DFT results

Within r2SCAN+rVV10, WZrS3Se (space group P3m1) (under biaxial strain of -1.2% in the (0001) plane) (remark: doubtful) is found to have a density of states within about 0.2 eV of the Fermi energy of 0.202 states/eV per atom. Within WC, HfRuSi (space group F-43m) (lattice parameters set to VRuSi values) is found to have a density of states within about 0.2 eV of the Fermi energy of 1.186 states/eV per atom and a mean Fermi velocity ⟨v_F⟩ of 3.281 10⁵ m/s. Within RPBE, SrMgCuAs2 (space group P3m1) (lattice parameters set to SrMgCuSb2 values) is found to have a density of states within about 0.2 eV of the Fermi energy of 0.608 states/eV per atom. InP (indium phosphide) (space group I4/mcm) was studied in DFT (r2SCAN), where its density of states within about 0.2 eV of the Fermi energy equals 0.526 states/eV per atom. HfMoC (space group P3m1) was studied in MS2, where its density of states within about 0.2 eV of the Fermi energy equals 0.560 states/eV per atom and its mean Fermi velocity ⟨v_F⟩ equals 2.106 10⁵ m/s. Within DFT (r2SCAN), Co2NiCu (space group R3m) is found to have a density of states within about 0.2 eV of the Fermi energy of 0.789 states/eV per atom, a mean Fermi velocity ⟨v_F⟩ of 3.628 10⁵ m/s, a spin polarisation in the vicinity of the Fermi level of -64.96 % and a maximum local spin moment of 1.852 Bohr magnetons. Ta3Si (space group Pm-3n) (lattice parameters set to V3Si values) was studied in DFT (r2SCAN), where its density of states within about 0.2 eV of the Fermi energy equals 0.669 states/eV per atom. Within DFT (PBEsol), rhombohedral BiFeO3 (space group R3c) (remark: not the ground state) is found to have a density of states within about 0.2 eV of the Fermi energy of 0.619 states/eV per atom, a spin polarisation in the vicinity of the Fermi level of -64.71 % and a maximum local spin moment of 2.795 Bohr magnetons. In the lab, BiFeO3 (R3c) shows an ordered moment of 3.75 μB (R3c, for Fe). Within DFT (LDA), CoNiZnSn (space group P4mm) (-2.4% biaxial strain in the (001) plane) is found to have a density of states within about 0.2 eV of the Fermi energy of 0.704 states/eV per atom, a spin polarisation in the vicinity of the Fermi level of -5.84 % and a maximum local spin moment of 0.458 Bohr magnetons. Within DFT (LDA), α-tantalum hemicarbide (under biaxial strain of -1% in the (0001) plane) (remark: doubtful: the k-mesh, or the interpolation on it, may be too coarse) is found to have a density of states within about 0.2 eV of the Fermi energy of 0.227 states/eV per atom and a mean Fermi velocity ⟨v_F⟩ of 3.937 10⁵ m/s. Within optB88-vdW, HfVH3 (space group Cmcm) is found to have a density of states within about 0.2 eV of the Fermi energy of 0.546 states/eV per atom, a spin polarisation in the vicinity of the Fermi level of 24.81 % and a maximum local spin moment of 0.514 Bohr magnetons. MnTe (manganese telluride) (space group P6_3/mmc) was studied in PBE+rVV10L (remark: doubtful), where its density of states within about 0.2 eV of the Fermi energy equals 0.371 states/eV per atom. Within DFT (PBEsol), CdCu4O5 (space group I-4m2) is found to have a density of states within about 0.2 eV of the Fermi energy of 0.985 states/eV per atom. Within DFT (PBE), GaAl3As4 (space group P2/m) (+2% biaxial strain in the (100) plane) is found to have a density of states within about 0.2 eV of the Fermi energy of 0.294 states/eV per atom, an energy difference ΔE with respect to the unstrained lattice of 5.838 meV/atom and an average of the two in-plane principal stresses (tension taken as positive) of 2.325 GPa. ThGe2 (thorium digermanide) (space group I4_1/amd) (under biaxial strain of -1.5% in the (001) plane) was studied in DFT (PBEsol), where its density of states within about 0.2 eV of the Fermi energy equals 0.503 states/eV per atom, its energy difference ΔE with respect to the unstrained lattice equals 3.983 meV/atom and its average of the two in-plane principal stresses (tension taken as positive) equals -2.143 GPa. Within PBE+D3(BJ), ZnCu2P2 (space group I4/mmm) is found to have a density of states within about 0.2 eV of the Fermi energy of 0.311 states/eV per atom. Within DFT (PBE), Ag2PbSnS4 (space group C2/m) is found to have a density of states within about 0.2 eV of the Fermi energy of 0.215 states/eV per atom. ordered Ta0.5Nb0.5VN2 (space group Pmm2) (+3% (001) biaxial strain, out-of-plane dimension fixed) was studied in PW91 (remark: doubtful), where its density of states within about 0.2 eV of the Fermi energy equals 0.107 states/eV per atom. IrCu2Al3 (space group Fmm2) was studied in revPBE, where its density of states within about 0.2 eV of the Fermi energy equals 0.346 states/eV per atom. rock-salt TaC (space group Fm-3m) was studied in DFT (PBEsol), where its density of states within about 0.2 eV of the Fermi energy equals 0.311 states/eV per atom, its mean Fermi velocity ⟨v_F⟩ equals 9.661 10⁵ m/s, its G_VRH equals 230.9 GPa, its Hill Young's modulus E_H equals 566.9 GPa, its elastic constant C11 equals 780.8 GPa and its elastic constant C12 equals 129.8 GPa. Experiment gives it a shear modulus of 221 GPa, a Young's modulus of 560 GPa, a C11 of 550 GPa (B1, single crystal, neutron data) and a C12 of 150 GPa (B1, single crystal, neutron data). Au2Cu (space group P-3m1) (under biaxial strain of -0.75% in the (0001) plane) was studied in DFT (PBE), where its density of states within about 0.2 eV of the Fermi energy equals 0.291 states/eV per atom, its mean Fermi velocity ⟨v_F⟩ equals 11.42 10⁵ m/s and its energy difference ΔE with respect to the unstrained lattice equals 1.321 meV/atom. Within DFT (PBEsol), L12 Ni3Ge (space group Pm-3m) (on the lattice of Ni3Mn) (remark: doubtful) is found to have a density of states within about 0.2 eV of the Fermi energy of 0.463 states/eV per atom. LiIn7 (space group P-6m2) (lattice parameters set to LiMg7 values) was studied in DFT (PBEsol), where its density of states within about 0.2 eV of the Fermi energy equals 0.398 states/eV per atom. Na2PdAgF6 (space group Fm-3m) was studied in vdW-DF-cx, where its density of states within about 0.2 eV of the Fermi energy equals 0.367 states/eV per atom.